First-principles data

[DFT-HSE06] InGa₄AlSb₆ (space group #6): theoretical max. energy gap near EF = 0.756 eV, theoretical energy gap between occupied and unoccupied states = 0.756 eV
[r²SCAN+SOC] Ti₃Nb₂Ru₅ (space group #123) (remark: doubtful: it includes the strain energy of another functional's geometry): ΔEf = -0.6 eV per atom
[DFT-PBEsol] GaAl7As4Sb4 (space group R3), neutral Al-on-Sb antisite (next to 4 Al), 32-atom cell, from the pure elements: defect formation energy = 1.7 eV
[DFT-r2SCAN] Zr₅FeSb₃ (space group #193), point defect Mn_{Fe}, 1-in-4 replacement: electronic DOS in a window of about ±0.4 eV centered on the Fermi energy = 0.617 states/eV per atom, spin polarization P close to the Fermi level = 1.21 %, net magnetic moment of the simulation cell (spin only) = 8.13 μB, largest atomic spin magnetic moment = 3.615 μB
[DFT-PBEsol] Y₂CoSi₂ (space group #12), (010) surface, thickness t = 4.1 Å: γ_surf = 1.8 J/m^2
[SevenNet-0 (machine-learned potential)] Cr2FeAl (space group F-43m): ΔEf = -0.2 eV per atom
[DFT-r2SCAN] HfZrCN (space group #119), point defect B_{C}, 1-in-8 replacement: substitution energy E_sub = 0.9 eV
[rVV10] BiSF (space group #62), 2D form, number of layers: 1: hole effective mass mh* harmonically averaged over directions = 3.313 m_0
[PBEsol+DMFT] Ir₂CoNi (space group #139): maximum dynamically screened moment of a d shell in the paramagnetic state = 0.502 μB, largest equal-time local magnetic moment of any d shell = 1.566 μB
[HISS] CaPd₄Ga₆ (space group #187): theoretical band-gap energy = 0.0 eV
[DFT-PBEsol] CuAl₂AsSe₂ (space group #119), (100) surface, thickness t = 9.9 Å: γ_surf = 0.6 J/m^2
[DFT-r2SCAN] LaAuCu₄ (space group #216), point defect Pt_{Au}, 1-in-4 replacement: substitution energy E_sub = -0.3 eV
[DFT-HSE06] LaCuOTe (space group P4/nmm), neutral La vacancy, 32-atom cell: theoretical max. energy gap near EF = 2.383 eV, theoretical energy gap between occupied and unoccupied states = 0.000 eV [measured: undoped LaCuOTe (P4/nmm): band gap = 2.31 eV (298 K, bulk)]
[DFT-PBEsol] Li₂SrAg₂P₂ (space group #166), point defect S_{P}, 1-in-8 replacement: electronic DOS in a window of about ±0.4 eV centered on the Fermi energy = 0.150 states/eV per atom
[HISS] Pt4Cu3 (space group I4/mmm): theoretical band-gap energy = 0.0 eV
[DFT-HSE06] BaIn₄Ga₃ (space group #123): electronic DOS in a window of about ±0.4 eV centered on the Fermi energy = 0.285 states/eV per atom
[DFT-r2SCAN] Zr₂PbC MAX phase, (11-20) surface, thickness t = 5.1 Å: vacuum work function = 3.2 eV
[DFT-PBEsol] Na3ScF6 (space group P21/c), Ti substituting for Sc, 1 in 4: theoretical max. energy gap near EF = 5.809 eV, theoretical energy gap between occupied and unoccupied states = 0.217 eV
[mBEEF] CrAg₈ (space group #139), point defect Vac_{Ag} (q = 0) (next to 11 Ag and 1 Cr), simulation box of 27 atoms: electronic DOS in a window of about ±0.4 eV centered on the Fermi energy = 0.280 states/eV per atom, net magnetic moment of the simulation cell (spin only) = 13.92 μB, largest atomic spin magnetic moment = 4.141 μB
[DFT-r2SCAN] Pt₂Al₃ (space group #164), point defect Ir_{Al} (11-fold site), 1-in-27 replacement: electronic DOS in a window of about ±0.4 eV centered on the Fermi energy = 0.242 states/eV per atom
[DFT-PBEsol] La₂Mo₂C₃ (space group #12), (010) surface, thickness t = 8.6 Å: vacuum work function = 3.0 eV
[DFT-r2SCAN] BiSb₃Te₆ (space group #44), (100) surface, thickness t = 6.5 Å: average nearest-neighbor distance = 2.935 Å, film thickness t from the outermost nuclear positions = 6.072 Å, closest atom–atom distance = 2.815 Å
[DFT-HSE06] Co₂Al₃ (space group #139), point defect Mn_{Co}, 1-in-10 replacement: substitution energy E_sub = 1.2 eV
[DFT-HSE06] La₃NPBi (space group #11), (110) surface, thickness t = 7.7 Å (remark: doubtful: it includes the strain energy of another functional's geometry): γ_surf = 0.7 J/m^2